| Compound | System | Theory | Remark | Vertical electron affinity [eV] | Adiabatic electron affinity [eV] | Anion vertical detachment energy [eV] |
|---|---|---|---|---|---|---|
| gaseous Ni(CO) | name: carbonylnickel | B2GP-PLYP-D3(BJ)//ωB97X-D3(BJ) | not checked against measurements | 0.54 | 0.69 | 0.67 |